Within DFT (PBEsol), cubic RuAg2 (Fm-3m) (remark: doubtful) is found to have an average Fermi velocity of 2.392 10⁵ m/s.
Within WC, W2MnFe (P4/mmm) (remark: doubtful) is found to have an average Fermi velocity of 2.442 10⁵ m/s.
Within WC, ZrN (P63/mmc) (-0.5% biaxial strain in the (0001) plane) (remark: doubtful) is found to have an average Fermi velocity of 4.650 10⁵ m/s.
Within DFT (PBEsol), cubic CoAl3 (Pm-3m) (-1.5% strain applied along the [111] axis) (remark: doubtful) is found to have an average Fermi velocity of 5.512 10⁵ m/s and a uniaxial normal stress (compression negative) of -2.965 GPa.
Within DFT (PBE), cubic Au (Im-3m) (remark: doubtful) is found to have an average Fermi velocity of 13.89 10⁵ m/s.
Within DFT (PBEsol), hexagonal Cu2AlSn (P-6m2) (cell parameters taken from Au2AlSn) is found to have an average Fermi velocity of 10.32 10⁵ m/s.
cubic Ni3Al (Fm-3m) was studied in LAK, where its average Fermi velocity equals 3.014 10⁵ m/s.
Within DFT (PBEsol), cubic AuIn (Pm-3m) (remark: doubtful) is found to have an average Fermi velocity of 10.01 10⁵ m/s.
Within DFT (PBE), orthorhombic HfTiGe2 (Amm2) (+3% equibiaxial strain in (001), other strain components zero) (remark: doubtful) is found to have an average Fermi velocity of 3.706 10⁵ m/s.
trigonal NbAlN2 (P-3m1) ((0001) in-plane biaxial strain of -1.2%) was studied in DFT (r2SCAN) (remark: doubtful), where its average Fermi velocity equals 4.657 10⁵ m/s.
Within DFT (PBEsol), hcp Cd (P63/mmc) (-4.5% biaxial strain in the (10-10) plane) (remark: doubtful) is found to have an average Fermi velocity of 13.06 10⁵ m/s and a strain energy of 25.14 meV per atom.
Within DFT (PBE), trigonal MnFeSe2 (P-3m1) (-2.4% strain applied along the [0001] axis) is found to have an average Fermi velocity of 3.119 10⁵ m/s, a maximum site-projected spin moment of 3.657 μ_B, a strain energy of 3.446 meV per atom and a uniaxial normal stress (compression negative) of -2.728 GPa.
WMoN2 (Pmm2) was studied in DFT (LDA), where its average Fermi velocity equals 5.255 10⁵ m/s.
Within DFT (LDA), cubic Ru2FePb (Fm-3m) is found to have an average Fermi velocity of 2.947 10⁵ m/s and a maximum site-projected spin moment of 3.023 μ_B.
Within DFT (PBEsol), CuPbO2 (P4mm) (at 3 GPa) is found to have an average Fermi velocity of 4.469 10⁵ m/s.
1T-NbTe2 (P-3m1) was studied in DFT (LDA) (remark: doubtful), where its average Fermi velocity equals 4.591 10⁵ m/s.